{"compound": "SiCl2I2 adsorbed on the Co/Si-terminated CoSi2(110) surface", "method": "rev-vdW-DF2", "minimum adsorbate–surface I–Co distance [angstrom]": 2.68, "longest intra-adsorbate Cl-Si bond length [angstrom]": 2.05, "intra-adsorbate Si–I bond length [angstrom]": 2.50}
{"compound": "adsorbed AlI3 on CoAl(110) (mixed Al/Co termination, CO precoverage 6.6 nm⁻²)", "system": "surface cell area 0.91 nm²", "method": "rev-vdW-DF2", "minimum adsorbate–surface I–Co distance [angstrom]": 2.61, "longest intra-adsorbate Al-I bond length [angstrom]": 2.77}